Simulation summary

Ti12SnBi3 (space group #47); DFT (r2SCAN); tin site moment: -0.06 μ_B
La2Ag3AuGa4 (space group P-4m2); DFT (r2SCAN); average atomic basin volume of lanthanum from Bader analysis: 23.2 Å³; average atomic basin volume of silver from Bader analysis: 22.2 Å³; average atomic basin volume of gold from Bader analysis: 25.1 Å³; average atomic basin volume of gallium from Bader analysis: 18.2 Å³
Ni2Si(P2O7)2 (space group #15); r2SCAN+U shifted to the HSE06 gap; n(589 nm) at 26° from c: 1.62; 589 nm refractive index along an indicatrix axis inclined at 40° to a: 1.64; refractive index along the b axis at 589 nm: 1.65
RbAgHfS3 (space group #11); DFT (r2SCAN); hole mass along the b-axis: 0.48 mₑ; effective mass of holes in the [101] direction: 1.4 mₑ